Simulation summary

Cs2Sn2ICl5 (space group Amm2) / r²SCAN with spin–orbit coupling / valence-band spin-splitting energy 22 meV / k-linear spin-splitting coefficient of the valence band 0.99 eV Å / spin splitting of the conduction band 85 meV / conduction-band spin-splitting constant α 1.7 eV Å
TiBrCl (space group Pmn2_1) / r²SCAN+U+rVV10 shifted to the HSE06 gap / calculated absorption onset relative to the band gap 0.14 eV / photon energy hν at the 10 per micron onset of direct absorption 2.83 eV / direct-transition absorption coefficient α(589 nm) 0.00 per μm / theoretical maximum power conversion efficiency of a 0.5 μm thick solar cell from direct absorption 6.0 %
SrGa2P2 (space group P63/mmc) / DFT-r2SCAN / energy above the convex hull 12 meV atom⁻¹ / cohesive energy E_c 3.64 eV atom⁻¹ / ρ 4.29 g cm⁻³
MnCu3NaS4 (space group P-43m) / DFT-r2SCAN / interband ε_2 at 3 eV 2.7 / interband ε_2 at 5 eV 3.1
Pt7Sc4Si2 (space group Pbam) / DFT-r2SCAN / modulus of elasticity in shear 75.0 GPa / Young modulus 197 GPa / Poisson's ratio 0.32 / ρ 12.6 g cm⁻³ / K 178 GPa / universal anisotropy factor A_U 0.48
PuYCsBr6 (space group P-31c) / r²SCAN+U / absolute local spin moment on Pu including SOC 5.37 μB / total spin moment M_spin with spin–orbit coupling (SOC) 5.86 μB per formula unit
Pd12AuB4 (space group Im-3) / DFT-r2SCAN / cell volume per atom 14 Å3/atom
Ni4LuAs2 (space group P4_2/mnm) / DFT-r2SCAN / bulk modulus B_0 166 GPa
In3Mg6Ca2 (space group P-62m) / DFT-r2SCAN / In 5s electron count per atom (filled states) 1.7 / band center ε_5s − E_F of occupied In states -5.46 eV / In 5p electron count per atom (filled states) 3.5 / band center ε_5p − E_F of occupied In states -1.71 eV
CaHf2F11 (space group Ibam) / DFT-r2SCAN / Hf 5d electron count per atom (filled states) 1.4 / band center ε_5d − E_F of occupied Hf states -2.80 eV / F 2p electron count per atom (filled states) 5.5 / band center ε_2p − E_F of occupied F states -1.54 eV
AgNi3Zr8 (space group P4/mmm) / DFT-r2SCAN / logarithmic derivative of the magnetic moment with respect to volume 5.76 / K 119 GPa
Sc2Ti4Al3C3 (space group C2/c) / DFT-r2SCAN / calculated band gap 0.0 eV